Q: What does GGA-PBEsol give for CaIn2Ni2 (I4/mmm, #139)?
A: The electronic DOS in a window of about ±0.4 eV centered on the Fermi energy is 0.631 states/eV per atom.

Task: estimate the r2SCAN+SOC result for a Zn_Nb center in D022 Al3Nb (I4/mmm, #139) (1 out of 9).
Answer: electronic DOS in a window of about ±0.4 eV centered on the Fermi energy 0.200 states/eV per atom